First-principles data

C11H11CuNO7 (P-1) was studied in r2SCAN+rVV10, where its elastic constant C24 equals -4.8 GPa, its elastic constant C25 equals -0.2 GPa, its elastic constant C26 equals -18.5 GPa, its elastic constant C34 equals -5.6 GPa, its elastic constant C35 equals -4.6 GPa and its elastic constant C36 equals -3.5 GPa.
V6WCr2 intermetallic (P-1) was studied in r²SCAN, where its average Bader volume of V equals 12.1 Å³, its average Bader volume of W equals 19.4 Å³ and its average Bader volume of Cr equals 14.1 Å³.
TlSbO2 (C2/c) was studied in r2SCAN+rVV10, where its enthalpy of formation equals -1.21 eV/atom.
C24H16Cu4N30 (P-1) was studied in r2SCAN+rVV10, where its hole eff. mass (in-plane) equals 22 m₀, its hole DOS effective mass equals 7.5 m₀, its 300 K effective density of valence-band states NV equals 5.2e+20 cm⁻³, its separation of the two highest valence bands in the VBM spin channel equals 0.23 eV and its energy separation between the spin-up and spin-down valence-band maxima equals 0.26 eV.
RhPd2Ga3 (P4/mmm) was studied in r²SCAN, where its hyperbolic bandwidth equals 0.00 eV and its ⟨ε2^inter⟩ (800–2500 nm) equals 32.
RuRhZnSb (F-43m) was studied in r²SCAN, where its average Bader volume of Ru equals 16.5 Å³, its average Bader volume of Rh equals 16.4 Å³, its average Bader volume of Zn equals 10.8 Å³ and its average Bader volume of Sb equals 16.1 Å³.
Within HSE, francium palladium fluoride (Fr2PdF5) (P4/mmm) is found to have a largest absolute integrated magnetization in any Pd atomic sphere of 0.57 Bohr magnetons.
Zr4Ag3Au intermetallic (P4mm) was studied in r²SCAN, where its DOS at EF with SOC equals 0.54 per eV per atom.